First-principles data

[DFT (PBE)] EuPd3 (Pm-3m, cubic): net magnetic moment μ = 1.62 μ_B/atom
[r²SCAN+rVV10] Cl15Fe2Se2 (P-1, triclinic): net magnetic moment μ = 0.05 μ_B/atom